Compound  Case  Functional  Remark  Result
InGaZnO$_{4}$ with an amorphous structure  O atom (bonded to 1 In, 1 Ga and 1 Zn; 2.48 Å from the defect) at interstitial H (charge -1; as H on metal; nearest metals Zn at 1.6 Å, Zn at 1.7 Å, Zn at 3.0 Å, Ga at 3.1 Å and Zn at 3.2 Å)  r2SCAN  such values missed their lab check; a learned potential made the glass; usually not the lowest form at this charge  electric quadrupole coupling constant C_Q of the O-17 nucleus 3.96 MHz; electric field gradient asymmetry parameter 0.67
a-SiO$_{2}$ with an OH site density of 4.1 sites/nm²  reaction O-H* + Ru(EtCp)2 → O-Ru(EtCp)* + EtCpH (Ru(EtCp)2 = bis(ethylcyclopentadienyl)ruthenium) at a full inhibitor layer of butanoic acid (bound by nPrCOOH + OH* → C4H7O2* + H2O; 3.4 per nm²), in-plane cell area 1.45 nm², pressure of the gas 10 Pa  transition-state theory on ωB97M-V//r2SCAN+rVV10  not checked against measurements; a higher saddle may lie on the way; one patch of a glass that a learned potential made; the slab has a lower form; with estimated vibrations  Arrhenius activation energy E$_{a}$ with the adsorbed state as initial state, T = 250 °C 4.18 eV; common logarithm of the forward reaction rate coefficient (per second, from the adsorbed state) at 250 °C -29.2; common logarithm of the rate coefficient for the reverse process (per second) at 250 °C -0.5; log10 of the reactive sticking probability at 250 °C -39.0